Compound, Case, Method, Spin-up minus spin-down electron count in the atom's Voronoi cell [electrons]
monoclinic gallium(III) oxide, "nitrogen at the oxygen position complexed with lithium at the gallium position, charge +1, spin 1, on the Ga site with 4 O at a mean 1.84 Å and the O site with 3 Ga at a mean 1.91 Å, about C1 symmetry, nucleus: Ga with 5 O at 1.92 to 2.04 Å and 1 N at 2.20 Å, 2.2 Å from the atom with the most spin", PBEsol on HSE06 geometries, 0.041